When CsHF in C2/m, No. 12 (-1.5% uniaxial strain along [100]) is calculated with HSE, the calculated band gap Eg is 7.26 eV.